Calculated properties

When beta-PbO2 (space group P42/mnm) is calculated with r2SCAN meta-GGA, the formation energy per atom is -0.96 eV atom⁻¹. Experimentally, it has a formation enthalpy of -277 kJ/mol, or -0.957 eV/atom (tetragonal).